Calculated properties

formula, space group, theory, average volume per atom [A^3/atom]
Ag2BaPbSe4, #23, r2SCAN, 29